Calculated properties

| Formula | Space group | System | Functional | Remark | Enthalpy with the R32 phase taken as zero [meV per atom] |
|---|---|---|---|---|---|
| NaZn2BO3F2 | C2, no. 5 | at 5 gigapascals | SevenNet-0 (machine-learned potential) | - | -65.10 |
| hexagonal YAlO3 | P63/mmc, no. 194 | at 4 gigapascals | WC | doubtful: it includes the strain energy of another functional's geometry | -134.4 |
| LiNbO3-type MgSnO3 | - | at 5 gigapascals | r2SCAN+D3(BJ)-ATM+SOC | - | -20.55 |